crystalline Ta3ZrN4 on a-ZrO2, with 4.5 interfacial O atoms per nm² | r²SCAN (remark: a learned potential made the glass; this method failed its lab check) | effective work function 4.314 eV
I4/mcm Co2B(110) on I4/mcm TiSb2(101) | r2SCAN+rVV10 | work of separation 3.26 J/m² | shortest distance across 2.33 Å | contact potential 0.39 eV
ZrC–GaN (0001) interface | r2SCAN with HSE06 band edges (remark: this method failed its lab check) | electron barrier 0.58 eV | hole barrier 2.58 eV
largely disordered BaMg on a-HfO2, with 4.5 interfacial O atoms per nm² | r²SCAN (remark: a learned potential made the glass; this method failed its lab check) | effective work function 3.253 eV
tetragonal CuGaSe2 (110) on top of cubic AlP (110) | r2SCAN+rVV10 with dielectric-dependent hybrid r2SCAN band edges | valence offset (film less substrate) 0.84 eV
CsCl-type ThTe (111) on top of InSe (0001) [P-6m2] | r2SCAN+rVV10 with HSE06 band edges (remark: this method failed a lab check: a barrier's change between two metals on one substrate) | electron barrier 0.72 eV | hole barrier 0.38 eV
cubic NdSe (100)/SnSe (010) [Cmcm] stack | r2SCAN+rVV10 (remark: this method failed a lab check: work of separation) | work of separation 0.82 J/m²
β-AlIn0.25Ga0.75O3/β-In0.25Ga1.75O3 heterojunction, strained to β-Ga2O3 (010) | a dielectric-dependent hybrid with spin–orbit coupling (remark: this method failed a lab check: barrier for holes) | hole barrier from the first layer into the second -0.028 eV
β-Ba2TiO4 (010)/orthorhombic Zn2SnO4 (101) [spinel (111)] stack | r2SCAN+rVV10 | work of separation 1.45 J/m² | shortest distance across 1.88 Å | interface dipole -2.24 eV
La in Ag | r²SCAN | slope of the stacking-fault energy -1.816 mJ/m² per at.% | stacking-fault energy of the pure metal 18.212 mJ/m² | volume added per dissolved atom 19.219 Å³
Pmmn Cu3Al(001) on Fm-3m TiC(100) | r2SCAN+rVV10 | work of separation 2.21 J/m² | shortest distance across 1.95 Å | contact potential 0.25 eV
P63/mcm Mn5Ge3(10-10) on P-4m2 AlInP2(100) [zincblende (110)] | r2SCAN+rVV10 with HSE06 band edges (remark: this method failed a lab check: a barrier's change between two metals on one substrate) | electron barrier 1.19 eV | hole barrier 1.00 eV
Nb3Co on a-ZrO2 | r²SCAN (remark: a learned potential made the glass; this method failed a lab check: effective work function on HfO₂) | effective work function 3.908 eV
crystalline Mo3WN4 on amorphous ZrO2 with 4.5 O/nm² between them | r2SCAN with HSE06 band edges (remark: a learned potential made the glass; doubtful) | hole barrier 3.168 eV
Pt (001)/TaN (10−10) (tungsten carbide type) | r2SCAN+rVV10 (remark: this method failed its lab check) | work of separation 2.66 J/m² | work of adhesion (at most twice the metal's surface energy) 2.66 J/m² | contact angle 86 degrees
rhombohedral InGaZnO4 (11-20)/rhombohedral Ca2AsI (0001) stack | r2SCAN+rVV10 | work of separation 0.25 J/m² | shortest distance across 2.95 Å | interface dipole 0.89 eV